Relaxed structures from a DFT study of CO on S's site in free-standing monolayer 1T-HfS2

They can include metastable forms and reference structures, such as a clean host or a free molecule. Learned potentials proposed many of the starting structures, and made any amorphous part.

A slab (CHf36OS71, charge +2), relaxed in r2SCAN+rVV10:
109
Lattice="21.7999 0 0 -10.8999 18.8793 0 0 0 19" pbc="T T F"
S 1.756 1.085 7.448
S 3.805 4.305 7.355
S 18.052 4.263 7.44
S 10.892 16.578 7.353
S 5.471 1.073 7.497
S 16.331 1.067 7.51
S 20.013 1.086 7.476
S -0.016 4.152 7.478
S -1.841 7.35 7.512
S 1.843 7.36 7.511
S -0.005 10.496 7.531
S -1.823 13.636 7.546
S 1.816 13.636 7.548
S -7.276 16.752 7.496
S -3.631 16.781 7.522
S -0.003 16.787 7.546
S 3.624 16.783 7.53
S 7.264 16.75 7.509
S 9.09 1.07 7.556
S 12.707 1.069 7.559
S 7.3 4.223 7.568
S 10.899 4.218 7.594
S 14.497 4.219 7.57
S 5.487 7.366 7.572
S 9.094 7.352 7.621
S 12.703 7.35 7.619
S 16.312 7.362 7.571
S -3.654 10.487 7.56
S 3.653 10.49 7.562
S 7.283 10.48 7.598
S 10.897 10.474 7.62
S 14.514 10.479 7.594
S -5.464 13.619 7.555
S 5.458 13.618 7.561
S 9.082 13.591 7.57
S 12.71 13.593 7.567
Hf 2.07 3.303 8.584
Hf 10.892 18.582 8.582
Hf 19.81 3.247 8.737
Hf 3.636 -0.001 8.864
Hf 0.003 6.32 8.893
Hf -5.435 15.734 8.948
Hf -3.627 18.867 8.948
Hf 7.245 18.864 8.89
Hf 5.544 3.144 8.98
Hf 9.111 3.149 9.018
Hf 12.698 3.148 9.022
Hf 16.276 3.153 8.975
Hf 14.511 6.307 9.048
Hf 3.679 6.386 8.987
Hf 18.125 6.355 8.976
Hf -5.46 9.456 9.022
Hf -1.817 9.456 8.962
Hf 1.805 9.466 8.956
Hf 5.463 9.466 9.025
Hf -3.629 12.593 8.987
Hf -0.005 12.596 8.982
Hf 3.62 12.594 8.989
Hf 7.25 12.563 9.024
Hf 10.899 12.561 9.05
Hf 14.545 12.561 9.017
Hf 9.025 15.648 8.985
Hf -9.034 15.653 8.979
Hf -1.814 15.732 8.98
Hf 1.806 15.733 8.982
Hf 5.422 15.73 8.955
Hf -0.003 18.873 8.987
Hf 3.619 18.872 8.961
Hf 7.289 6.308 9.051
Hf 10.9 6.301 9.068
Hf 9.09 9.436 9.072
Hf 12.71 9.437 9.067
S 3.525 2.152 10.247
S -9.184 17.897 10.246
S 18.213 2.111 10.322
S 1.816 5.134 10.26
S -1.805 5.197 10.324
S 9.179 17.886 10.257
S 7.247 2.081 10.427
S 14.549 2.085 10.429
S 5.423 5.23 10.415
S 16.371 5.233 10.422
S -3.614 8.384 10.43
S 0.001 8.35 10.378
S 3.609 8.391 10.435
S -1.815 11.529 10.416
S 1.806 11.53 10.417
S -7.262 14.71 10.426
S -3.647 14.701 10.41
S -0.006 14.688 10.42
S 3.635 14.698 10.417
S 7.254 14.706 10.434
S 10.899 14.715 10.414
S -1.838 17.835 10.411
S 1.826 17.834 10.415
S -5.506 17.863 10.358
S 5.486 17.851 10.377
S 10.897 2.083 10.453
S 9.076 5.23 10.482
S 12.721 5.231 10.482
S 7.249 8.395 10.484
S 10.9 8.392 10.508
S 14.547 8.394 10.481
S -5.439 11.548 10.453
S 5.432 11.549 10.458
S 9.072 11.552 10.484
S 12.726 11.551 10.481
C -0.601 2.444 10.631
O -0.183 2.203 11.647

A slab (CHf36OS71), relaxed in r2SCAN+rVV10:
109
Lattice="21.7999 0 0 -10.8999 18.8793 0 0 0 19" pbc="T T F"
S 19.901 0.899 7.911
S 1.833 1.136 8.049
S -0.183 4.298 7.964
S 16.332 7.345 8.011
S 7.236 16.704 8.035
S 10.9 16.707 7.983
S 12.686 1.038 8.119
S 16.309 1.012 8.063
S 5.427 1.09 8.15
S 18.211 4.09 8.056
S 10.879 4.174 8.129
S 14.527 4.168 8.09
S 9.101 7.325 8.11
S 12.732 7.316 8.096
S -1.72 7.379 8.075
S 1.933 7.439 8.09
S 5.488 7.358 8.122
S -3.617 10.505 8.092
S 0.034 10.524 8.116
S 3.669 10.521 8.115
S 7.287 10.48 8.103
S 10.918 10.46 8.084
S 14.555 10.472 8.084
S -5.443 13.649 8.099
S 1.818 13.65 8.121
S 5.451 13.618 8.093
S 9.09 13.592 8.061
S 12.732 13.603 8.058
S -1.816 13.662 8.118
S -7.264 16.807 8.08
S -3.646 16.815 8.137
S -0.023 16.796 8.135
S 3.609 16.768 8.105
S 9.047 1.051 8.154
S 3.482 4.182 8.227
S 7.21 4.177 8.154
Hf 18.152 6.286 9.298
Hf 0.011 0 9.367
Hf 7.23 18.773 9.446
Hf 3.556 0.059 9.514
Hf 20 2.811 9.506
Hf 12.706 3.128 9.55
Hf 16.362 3.114 9.482
Hf 10.9 6.279 9.545
Hf 14.538 6.265 9.526
Hf 0.196 6.491 9.548
Hf -5.428 9.443 9.523
Hf 9.102 9.43 9.538
Hf 12.735 9.425 9.522
Hf -1.799 9.465 9.521
Hf -7.261 12.588 9.515
Hf -3.633 12.605 9.537
Hf 7.285 12.575 9.533
Hf 10.914 12.571 9.504
Hf 5.439 15.702 9.528
Hf 9.102 15.705 9.47
Hf 12.711 15.731 9.457
Hf -5.475 15.761 9.543
Hf 3.611 18.865 9.537
Hf 7.213 0.023 9.609
Hf 10.867 0.007 9.581
Hf 9.04 3.145 9.579
Hf 5.337 3.162 9.605
Hf 3.673 6.292 9.572
Hf 7.27 6.286 9.553
Hf 5.48 9.444 9.568
Hf 1.878 9.525 9.576
Hf -0.004 12.614 9.553
Hf 3.651 12.608 9.556
Hf 1.799 15.743 9.558
Hf -1.842 15.755 9.573
Hf 1.478 3.212 9.724
C -0.404 4.441 9.791
O -0.085 1.845 10.225
S -1.736 5.147 10.799
S 18.166 1.989 10.946
S 16.449 5.24 10.883
S -3.604 8.298 10.887
S 14.568 8.367 10.949
S -7.298 14.681 10.944
S 7.289 14.684 10.943
S 10.906 14.678 10.92
S -9.162 17.831 10.897
S 5.45 17.805 10.949
S 9.104 17.821 10.866
S 3.463 2.112 11.013
S 7.215 2.118 11.028
S 10.893 2.107 11.006
S 14.556 2.092 10.962
S 12.751 5.237 10.976
S 5.481 5.261 11.021
S 9.098 5.251 11
S 3.668 8.448 11.003
S 7.298 8.396 10.992
S 10.928 8.385 10.972
S 0.024 8.483 11.02
S -5.444 11.517 10.96
S -1.822 11.545 10.977
S 9.11 11.535 10.963
S 12.73 11.526 10.951
S 1.828 11.589 11.009
S 5.475 11.56 10.988
S -3.661 14.688 10.987
S -0.012 14.699 11.001
S 3.635 14.696 10.991
S -5.521 17.843 10.985
S -1.842 17.84 11.021
S 1.81 17.835 10.997
S 1.954 5.381 11.089

A slab (CHf36OS71, net moment 2 μB), relaxed in r2SCAN+rVV10:
109
Lattice="21.7999 0 0 -10.8999 18.8793 0 0 0 19" pbc="T T F"
S 16.334 1.04 7.845
S 19.963 0.999 7.779
S 18.15 4.22 7.826
S 12.706 1.049 7.882
S 5.439 1.055 7.933
S 9.074 1.051 7.907
S 0.079 4.212 7.892
S 7.264 4.205 7.925
S 10.897 4.203 7.899
S 14.525 4.202 7.871
S -1.8 7.345 7.898
S 1.836 7.342 7.937
S 5.443 7.339 7.944
S 9.078 7.35 7.924
S 12.714 7.353 7.903
S 16.354 7.353 7.893
S -3.631 10.492 7.912
S 0.005 10.486 7.919
S 3.636 10.482 7.93
S 7.265 10.487 7.93
S 10.898 10.496 7.926
S 14.531 10.498 7.916
S -5.455 13.642 7.923
S -1.82 13.635 7.915
S 1.815 13.627 7.911
S 5.449 13.62 7.912
S 9.085 13.633 7.923
S 12.711 13.652 7.931
S 7.266 16.748 7.882
S -7.276 16.799 7.943
S -3.641 16.788 7.919
S -0.008 16.779 7.903
S 3.625 16.771 7.886
S 10.889 16.756 7.87
S 1.824 1.102 7.979
S 3.6 4.189 7.99
Hf -1.781 3.092 9.197
Hf 10.866 18.814 9.21
Hf 10.899 0.005 9.335
Hf 14.526 0.006 9.309
Hf 18.147 -0.001 9.272
Hf 12.725 3.15 9.321
Hf 16.37 3.148 9.278
Hf 9.087 3.15 9.344
Hf -3.612 6.258 9.315
Hf -0.01 6.287 9.349
Hf 10.908 6.292 9.343
Hf 14.545 6.291 9.317
Hf -5.439 9.424 9.345
Hf -1.818 15.734 9.349
Hf 1.81 15.733 9.335
Hf 5.435 15.732 9.324
Hf 3.632 0.019 9.397
Hf 7.267 0.01 9.36
Hf 5.451 3.152 9.375
Hf 3.638 6.3 9.397
Hf 7.272 6.293 9.372
Hf -1.819 9.434 9.35
Hf 1.812 9.435 9.366
Hf 5.449 9.44 9.375
Hf 9.088 9.438 9.366
Hf 12.721 9.439 9.353
Hf -7.26 12.577 9.357
Hf -3.635 12.586 9.353
Hf -0.004 12.583 9.352
Hf 3.626 12.584 9.355
Hf 7.261 12.579 9.359
Hf 10.9 12.587 9.367
Hf -9.067 15.724 9.384
Hf -5.447 15.744 9.356
Hf 9.058 15.72 9.358
Hf 1.803 3.171 9.471
C -0.225 2.181 10.446
S 14.553 2.1 10.736
S 18.192 2.088 10.69
S -1.816 5.184 10.73
S 16.361 5.222 10.743
S 5.456 17.842 10.739
S 9.092 17.875 10.735
S 3.701 2.093 10.835
S 7.291 2.1 10.796
S 10.915 2.1 10.768
S 9.099 5.243 10.79
S 12.731 5.241 10.764
S 1.798 5.276 10.844
S 5.464 5.251 10.819
S -3.632 8.37 10.77
S -0.009 8.387 10.792
S 3.632 8.405 10.82
S 7.273 8.396 10.806
S 10.909 8.387 10.791
S 14.54 8.378 10.776
S -5.45 11.535 10.788
S -1.819 11.535 10.787
S 1.813 11.544 10.795
S 5.448 11.547 10.802
S 9.081 11.543 10.801
S 12.72 11.537 10.796
S -7.269 14.691 10.803
S -3.633 14.686 10.79
S 0.001 14.688 10.782
S 3.631 14.694 10.777
S 7.255 14.698 10.787
S 10.887 14.696 10.795
S -5.444 17.83 10.807
S -1.809 17.834 10.783
S 1.824 17.837 10.762
S -9.156 17.865 10.766
O 0.736 2.171 11.221

A slab (CHf36OS71), relaxed in r2SCAN+rVV10:
109
Lattice="21.7999 0 0 -10.8999 18.8793 0 0 0 19" pbc="T T F"
S 0.069 4.291 7.796
S 18.144 4.258 7.812
S 5.41 1.039 7.924
S 9.066 1.048 7.895
S 12.717 1.047 7.873
S 16.383 1.028 7.867
S 20.059 1.038 7.931
S 7.248 4.205 7.904
S 10.888 4.208 7.887
S 14.523 4.214 7.867
S -1.824 7.383 7.882
S 1.848 7.387 7.898
S 5.446 7.356 7.925
S 9.076 7.357 7.923
S 12.715 7.361 7.914
S 16.351 7.367 7.904
S -3.64 10.503 7.934
S 0.006 10.508 7.923
S 3.641 10.502 7.935
S 7.271 10.494 7.947
S 14.533 10.493 7.95
S -1.821 13.643 7.927
S 1.821 13.64 7.921
S 5.463 13.63 7.939
S 10.907 16.655 7.884
S -3.645 16.789 7.925
S -0.005 16.783 7.906
S 3.64 16.78 7.899
S 7.294 16.769 7.948
S 1.77 1.093 8.027
S 3.56 4.2 7.956
S 10.901 10.496 7.962
S -5.461 13.635 7.953
S 9.092 13.627 7.974
S 12.716 13.624 7.979
S -7.287 16.78 7.978
Hf -1.747 3.212 9.203
Hf 10.904 18.634 9.188
Hf 10.896 0.019 9.33
Hf 14.532 0.027 9.318
Hf 5.393 3.161 9.335
Hf 9.067 3.152 9.325
Hf 12.73 3.154 9.303
Hf 16.401 3.152 9.271
Hf -3.628 6.287 9.307
Hf 0.006 6.311 9.259
Hf 3.624 6.284 9.347
Hf 10.898 6.281 9.336
Hf 14.539 6.281 9.326
Hf 1.814 15.748 9.346
Hf 5.436 15.749 9.34
Hf 3.623 0.03 9.419
Hf 7.257 0.028 9.361
Hf 18.162 0.03 9.376
Hf 7.257 6.284 9.352
Hf -5.437 9.429 9.379
Hf -1.807 9.449 9.356
Hf 5.438 9.43 9.379
Hf 9.082 9.424 9.387
Hf 12.719 9.422 9.387
Hf 1.817 9.45 9.371
Hf -7.247 12.555 9.399
Hf -3.624 12.594 9.37
Hf 0.001 12.597 9.361
Hf 3.628 12.595 9.367
Hf 7.25 12.556 9.391
Hf 10.901 12.561 9.427
Hf -9.025 15.663 9.447
Hf -1.814 15.748 9.357
Hf 9.028 15.667 9.437
Hf -5.432 15.751 9.369
Hf 1.7 3.185 9.501
C -0.257 2.425 10.538
S 14.544 2.116 10.727
S 18.157 2.134 10.712
S -1.77 5.206 10.739
S 16.37 5.235 10.743
S 3.68 2.106 10.825
S 7.267 2.116 10.771
S 10.905 2.11 10.75
S 9.084 5.24 10.777
S 12.725 5.236 10.763
S 1.779 5.314 10.821
S 5.44 5.25 10.79
S -3.616 8.366 10.785
S -0.004 8.39 10.772
S 3.627 8.397 10.806
S 7.26 8.38 10.808
S 10.901 8.369 10.808
S 14.543 8.368 10.799
S -5.433 11.53 10.825
S -1.81 11.546 10.802
S 5.438 11.541 10.82
S 9.071 11.523 10.838
S 12.729 11.519 10.84
S 1.815 11.556 10.805
S -3.623 14.696 10.805
S 0.005 14.703 10.791
S 3.631 14.705 10.79
S 7.235 14.685 10.838
S 10.896 14.672 10.85
S -9.146 17.833 10.801
S -5.443 17.838 10.816
S -1.811 17.85 10.78
S 1.826 17.854 10.762
S 5.449 17.851 10.777
S 9.134 17.859 10.776
S -7.237 14.674 10.853
O 0.71 2.104 11.204

A slab (CHf36OS71, net moment 2 μB), relaxed in r2SCAN+rVV10:
109
Lattice="21.7999 0 0 -10.8999 18.8793 0 0 0 19" pbc="T T F"
S 16.322 1.042 7.846
S 19.95 0.999 7.777
S 18.139 4.221 7.827
S 5.429 1.057 7.934
S 9.064 1.053 7.91
S 12.695 1.051 7.884
S 0.07 4.214 7.891
S 7.255 4.207 7.926
S 10.887 4.205 7.901
S 14.515 4.204 7.873
S -1.811 7.346 7.899
S 1.826 7.344 7.938
S 5.434 7.341 7.945
S 9.069 7.351 7.926
S 12.704 7.355 7.906
S 16.343 7.355 7.896
S -3.642 10.493 7.915
S -0.006 10.488 7.921
S 3.625 10.484 7.932
S 7.255 10.488 7.931
S 10.888 10.497 7.928
S 14.521 10.5 7.919
S -5.466 13.644 7.925
S -1.831 13.637 7.918
S 1.803 13.629 7.913
S 5.437 13.621 7.914
S 9.073 13.633 7.924
S 12.7 13.653 7.933
S 7.253 16.748 7.882
S -7.286 16.801 7.944
S -3.652 16.79 7.921
S -0.02 16.781 7.906
S 3.612 16.773 7.888
S 10.877 16.756 7.869
S 1.813 1.104 7.979
S 3.591 4.192 7.989
Hf 20.01 3.092 9.195
Hf 10.854 18.813 9.208
Hf 10.887 0.007 9.338
Hf 14.514 0.007 9.311
Hf 18.135 -0.001 9.271
Hf 16.361 3.149 9.28
Hf 9.077 3.152 9.347
Hf 12.715 3.152 9.323
Hf -0.02 6.288 9.349
Hf 10.898 6.294 9.345
Hf 14.535 6.292 9.32
Hf 18.179 6.258 9.317
Hf 16.35 9.425 9.348
Hf 1.798 15.734 9.338
Hf 5.423 15.733 9.325
Hf 3.62 0.022 9.398
Hf 7.256 0.012 9.362
Hf 5.441 3.155 9.375
Hf 3.628 6.303 9.397
Hf 7.263 6.296 9.373
Hf -1.831 9.436 9.352
Hf 1.801 9.437 9.367
Hf 5.438 9.442 9.376
Hf 9.078 9.44 9.369
Hf 12.711 9.44 9.356
Hf -3.646 12.588 9.356
Hf -0.016 12.585 9.354
Hf 3.615 12.585 9.357
Hf 7.25 12.58 9.361
Hf 10.889 12.588 9.369
Hf 14.529 12.578 9.359
Hf -9.078 15.726 9.384
Hf -5.459 15.746 9.358
Hf -1.83 15.737 9.352
Hf 9.046 15.72 9.358
Hf 1.794 3.174 9.471
C -0.235 2.183 10.446
S 14.543 2.101 10.739
S 18.182 2.088 10.69
S -1.825 5.184 10.73
S 16.351 5.223 10.745
S 5.445 17.844 10.74
S 9.081 17.876 10.734
S 3.69 2.096 10.835
S 7.28 2.102 10.798
S 10.904 2.102 10.771
S 9.089 5.245 10.792
S 12.721 5.242 10.767
S 1.788 5.279 10.844
S 5.454 5.253 10.82
S -3.642 8.371 10.772
S -0.019 8.388 10.793
S 3.621 8.406 10.82
S 7.262 8.398 10.808
S 10.898 8.389 10.794
S 14.53 8.38 10.779
S -5.461 11.537 10.791
S -1.83 11.536 10.79
S 1.801 11.545 10.797
S 5.437 11.548 10.803
S 9.07 11.545 10.803
S 12.709 11.539 10.798
S -7.281 14.694 10.805
S -3.645 14.688 10.792
S -0.011 14.69 10.785
S 3.62 14.695 10.779
S 7.243 14.7 10.788
S 10.875 14.698 10.796
S -5.456 17.833 10.808
S -1.82 17.836 10.785
S 1.813 17.839 10.765
S -9.169 17.868 10.766
O 0.725 2.179 11.223

A slab (CHf36OS71, charge +1, net moment 1 μB), relaxed in r2SCAN+rVV10:
109
Lattice="21.7999 0 0 -10.8999 18.8793 0 0 0 19" pbc="T T F"
S 19.94 1.047 7.482
S 1.788 1.086 7.544
S 3.769 4.282 7.494
S 10.878 16.679 7.49
S 5.467 1.075 7.61
S 12.7 1.066 7.646
S 16.311 1.064 7.586
S -0.002 4.157 7.596
S 18.096 4.223 7.569
S -1.821 7.337 7.612
S 1.834 7.349 7.625
S -3.645 10.485 7.645
S -0.011 10.489 7.628
S 3.645 10.486 7.644
S -5.462 13.631 7.642
S -1.829 13.636 7.639
S 1.806 13.633 7.632
S 5.448 13.617 7.632
S 9.082 13.609 7.637
S 12.707 13.629 7.645
S 7.25 16.743 7.577
S -7.278 16.772 7.601
S -3.639 16.785 7.624
S -0.013 16.787 7.637
S 3.612 16.781 7.613
S 9.085 1.067 7.65
S 7.291 4.217 7.66
S 10.901 4.211 7.675
S 14.511 4.206 7.655
S 9.094 7.349 7.691
S 12.711 7.346 7.686
S 16.333 7.35 7.657
S 5.477 7.356 7.659
S 7.278 10.481 7.665
S 10.9 10.482 7.681
S 14.521 10.488 7.667
Hf 10.855 18.724 8.746
Hf 2.036 3.281 8.752
Hf 19.91 3.14 8.917
Hf 3.622 0.009 8.992
Hf -0.011 6.298 9.041
Hf 1.799 9.454 9.048
Hf 5.422 15.731 9.034
Hf 9.038 15.695 9.049
Hf 7.24 18.866 8.955
Hf 14.523 -0.001 9.052
Hf 5.536 3.143 9.089
Hf 12.723 3.148 9.107
Hf 9.117 3.152 9.104
Hf 16.332 3.151 9.06
Hf 7.288 6.308 9.127
Hf 10.911 6.301 9.135
Hf 14.537 6.299 9.11
Hf 18.174 6.272 9.07
Hf 3.666 6.377 9.092
Hf -5.442 9.423 9.097
Hf -1.83 9.434 9.068
Hf 9.095 9.442 9.13
Hf 12.721 9.442 9.123
Hf 5.463 9.467 9.098
Hf -3.641 12.585 9.082
Hf -0.012 12.587 9.071
Hf 3.618 12.591 9.067
Hf 7.258 12.579 9.087
Hf 10.9 12.582 9.103
Hf 14.54 12.567 9.089
Hf -9.06 15.702 9.069
Hf -5.451 15.738 9.053
Hf -1.821 15.729 9.075
Hf 1.803 15.732 9.066
Hf -3.632 18.868 9.053
Hf -0.003 18.876 9.08
S 3.547 2.146 10.387
S 18.208 2.061 10.431
S 1.832 5.149 10.403
S -1.798 5.209 10.448
S -9.188 17.915 10.37
S 9.137 17.888 10.375
S 7.256 2.086 10.527
S 10.9 2.088 10.538
S 14.551 2.084 10.513
C -0.465 2.26 10.509
S 5.438 5.24 10.514
S 16.368 5.223 10.518
S -3.623 8.38 10.515
S 0.004 8.365 10.49
S 3.617 8.401 10.526
S 14.543 8.391 10.549
S -5.452 11.548 10.527
S -1.82 11.529 10.508
S 1.808 11.533 10.503
S 5.439 11.552 10.527
S 9.075 11.558 10.542
S 12.718 11.554 10.543
S -7.281 14.716 10.509
S -3.652 14.697 10.505
S -0.008 14.685 10.508
S 3.631 14.692 10.497
S 7.257 14.709 10.499
S 10.886 14.719 10.492
S -1.836 17.833 10.507
S 1.82 17.829 10.504
S 5.474 17.838 10.454
S -5.499 17.86 10.469
S 9.084 5.238 10.558
S 12.727 5.238 10.553
S 7.258 8.403 10.553
S 10.903 8.399 10.568
O 0.065 2.097 11.518

A slab (CHf36OS71, charge +1, net moment 1 μB), relaxed in r2SCAN+rVV10:
109
Lattice="21.7999 0 0 -10.8999 18.8793 0 0 0 19" pbc="T T F"
S 19.948 1.04 7.494
S 3.781 4.284 7.523
S 10.885 16.684 7.519
S 1.793 1.09 7.582
S 5.471 1.075 7.641
S 16.317 1.062 7.604
S 0.013 4.156 7.62
S 18.102 4.224 7.586
S -1.811 7.337 7.634
S 7.257 16.74 7.596
S -7.272 16.777 7.63
S 3.617 16.78 7.634
S 9.089 1.067 7.677
S 12.705 1.065 7.668
S 7.298 4.216 7.688
S 10.907 4.211 7.7
S 14.517 4.206 7.674
S 1.843 7.348 7.651
S 9.101 7.349 7.715
S 12.718 7.346 7.707
S 16.34 7.35 7.677
S 5.485 7.357 7.685
S -3.638 10.486 7.668
S -0.003 10.49 7.651
S 3.652 10.485 7.668
S 7.285 10.481 7.688
S 10.907 10.482 7.703
S 14.528 10.489 7.689
S -5.455 13.633 7.667
S -1.823 13.637 7.664
S 1.812 13.633 7.656
S 5.455 13.616 7.654
S 9.088 13.608 7.658
S 12.714 13.631 7.669
S -3.634 16.786 7.652
S -0.008 16.787 7.661
Hf 2.049 3.287 8.782
Hf 10.858 18.73 8.782
Hf 19.918 3.134 8.926
Hf 3.627 0.01 9.028
Hf 7.246 18.865 8.97
Hf 5.546 3.144 9.12
Hf 12.729 3.148 9.13
Hf 9.125 3.152 9.131
Hf 16.338 3.15 9.076
Hf -3.617 6.27 9.09
Hf -0.004 6.298 9.067
Hf 14.545 6.299 9.13
Hf 3.675 6.381 9.121
Hf -5.435 9.422 9.118
Hf -1.823 9.434 9.091
Hf 12.729 9.442 9.144
Hf 1.806 9.455 9.072
Hf 5.471 9.469 9.123
Hf -7.253 12.567 9.112
Hf -3.634 12.585 9.106
Hf -0.006 12.587 9.095
Hf 3.625 12.592 9.091
Hf 7.265 12.581 9.109
Hf 10.906 12.582 9.125
Hf -9.056 15.703 9.095
Hf -5.446 15.738 9.081
Hf -1.815 15.729 9.101
Hf 1.809 15.732 9.088
Hf 5.429 15.731 9.055
Hf 9.045 15.697 9.068
Hf -3.626 18.868 9.082
Hf 0.004 18.876 9.105
Hf 3.629 18.877 9.071
Hf 7.296 6.309 9.154
Hf 10.919 6.301 9.158
Hf 9.103 9.443 9.153
S 3.556 2.15 10.418
S 18.219 2.062 10.446
S 1.84 5.154 10.43
S -9.182 17.913 10.401
S 9.135 17.885 10.4
S 14.561 2.083 10.533
C -0.457 2.229 10.501
S -1.792 5.202 10.466
S 5.446 5.242 10.543
S 16.377 5.221 10.536
S -3.616 8.378 10.535
S 0.01 8.365 10.514
S -5.446 11.547 10.55
S -1.813 11.528 10.531
S 1.814 11.534 10.527
S -7.276 14.714 10.534
S -3.645 14.696 10.531
S -0.001 14.685 10.532
S 3.638 14.692 10.519
S 7.263 14.709 10.519
S 10.891 14.719 10.515
S -1.828 17.832 10.534
S 1.828 17.829 10.526
S 5.481 17.839 10.473
S -5.491 17.859 10.5
S 7.265 2.086 10.556
S 10.909 2.088 10.563
S 9.093 5.239 10.583
S 12.736 5.238 10.575
S 3.625 8.405 10.552
S 7.266 8.405 10.578
S 10.911 8.399 10.59
S 14.551 8.39 10.57
S 5.446 11.553 10.551
S 9.082 11.558 10.564
S 12.724 11.554 10.565
O 0.086 2.079 11.506

A slab (CHf36OS71, charge +1, net moment 1 μB), relaxed in r2SCAN+rVV10:
109
Lattice="21.7999 0 0 -10.8999 18.8793 0 0 0 19" pbc="T T F"
S 18.108 4.268 7.739
S 16.365 1.045 7.8
S 9.069 1.057 7.85
S 12.712 1.056 7.827
S 20.057 1.057 7.834
S 14.516 4.217 7.828
S 0.064 4.255 7.75
S -1.826 7.374 7.822
S 1.856 7.372 7.848
S 10.908 16.61 7.756
S -0.006 16.786 7.847
S 3.636 16.782 7.831
S 1.76 1.108 7.944
S 5.423 1.058 7.869
S 3.612 4.222 7.88
S 7.253 4.211 7.873
S 10.889 4.212 7.853
S 5.452 7.35 7.89
S 9.077 7.353 7.894
S 12.709 7.358 7.88
S 16.337 7.369 7.853
S -3.646 10.5 7.872
S 0.005 10.505 7.854
S 3.647 10.496 7.877
S 7.274 10.485 7.897
S 10.899 10.486 7.914
S 14.526 10.489 7.896
S -5.463 13.633 7.888
S -1.822 13.643 7.863
S 1.82 13.639 7.856
S 5.463 13.624 7.873
S 9.089 13.609 7.9
S 12.716 13.61 7.907
S -7.282 16.778 7.893
S -3.643 16.79 7.861
S 7.288 16.761 7.855
Hf 10.9 18.588 9.035
Hf -1.851 3.241 9.068
Hf 16.352 3.153 9.233
Hf 0.002 6.329 9.209
Hf 3.631 0.009 9.323
Hf 7.266 0.011 9.295
Hf 10.898 0.011 9.276
Hf 14.528 0.015 9.252
Hf 18.157 0.015 9.257
Hf 1.86 3.241 9.305
Hf 5.462 3.151 9.319
Hf 9.087 3.153 9.29
Hf 12.719 3.153 9.269
Hf -3.65 6.321 9.258
Hf 3.647 6.337 9.332
Hf 7.271 6.295 9.333
Hf 10.899 6.29 9.314
Hf 14.527 6.291 9.295
Hf -5.447 9.442 9.324
Hf 5.45 9.447 9.331
Hf 12.716 9.427 9.346
Hf -1.812 9.459 9.284
Hf 1.812 9.463 9.298
Hf -7.248 12.554 9.339
Hf -3.625 12.595 9.306
Hf 0 12.602 9.295
Hf 3.626 12.598 9.302
Hf 7.25 12.557 9.332
Hf -5.43 15.741 9.3
Hf -1.812 15.744 9.295
Hf 1.812 15.744 9.282
Hf 5.431 15.743 9.266
Hf 9.025 15.652 9.344
Hf 9.086 9.428 9.351
Hf 10.901 12.557 9.367
Hf -9.025 15.649 9.36
C -0.287 2.502 10.528
S 18.198 2.134 10.621
S 3.641 2.115 10.74
S 7.27 2.1 10.737
S 10.907 2.101 10.714
S 14.552 2.105 10.684
S -1.785 5.197 10.651
S 9.087 5.235 10.75
S 12.727 5.233 10.731
S 16.372 5.234 10.695
S 1.779 5.273 10.738
S -3.614 8.373 10.728
S -0.005 8.384 10.706
S -1.809 11.542 10.735
S 1.812 11.552 10.739
S -3.627 14.697 10.741
S 0.005 14.701 10.728
S 3.635 14.707 10.723
S -9.168 17.844 10.683
S -5.46 17.843 10.744
S -1.815 17.845 10.723
S 1.831 17.849 10.704
S 5.468 17.856 10.694
S 9.152 17.871 10.654
S 5.441 5.249 10.757
S 3.618 8.408 10.763
S 7.257 8.39 10.773
S 10.902 8.376 10.775
S 14.546 8.375 10.757
S -5.432 11.535 10.766
S 5.435 11.547 10.765
S 9.07 11.533 10.786
S 12.728 11.528 10.787
S -7.244 14.682 10.78
S 7.24 14.694 10.762
S 10.893 14.685 10.767
O 0.571 2.179 11.261
